DFT results

Cu2CdGeSe2S2 [C2] by DFT-r2SCAN → calculated band gap 0.44 eV